{"formula": "Ta3Nb2B6", "sg": "Cmmm, #65", "xc": "r2SCAN meta-GGA", "unscreened Drude plasma energy [eV]": 5.21, "smallest principal Drude plasma energy ħω_p [eV]": 5.03, "energy of the lowest plasmon mode [eV]": 23.51, "plasmonic quality factor −ε1/ε2 at 633 nm": 0.07, "solar absorptance αs (opaque) [%]": 40, "T_vis of a 10 nm film [%]": 25}
{"formula": "C16H12BrNO5S", "sg": "P-1", "xc": "r2SCAN+rVV10", "CBM effective mass [m0]": 12.00}
{"formula": "Ti3CS", "sg": "Cmcm", "xc": "r2SCAN meta-GGA", "remark": "metallic, and in good metals electrons carry most of the heat", "Pugh's ductility index (B/G)": 1.59, "longitudinal sound velocity [km s⁻¹]": 8.13, "shear sound velocity [km s⁻¹]": 4.75, "Debye-averaged speed of sound [km s⁻¹]": 5.27, "θD [K]": 669, "minimum lattice thermal conductivity [W/(m·K)]": 1.8}
{"formula": "ZrI2Br", "sg": "Ama2, #40", "xc": "HSE06 hybrid DFT", "calculated band gap [eV]": 0.60}